Q: What does PET-OMat-S (machine-learned potential) give for MoGe₂C₃ (P6₃mc)?
A: The compression modulus is 174 GPa.

Task: estimate the DFT-PBE result for ErCoAgB₂ (I4̄m2).
Answer: net magnetization 0.5 μB per atom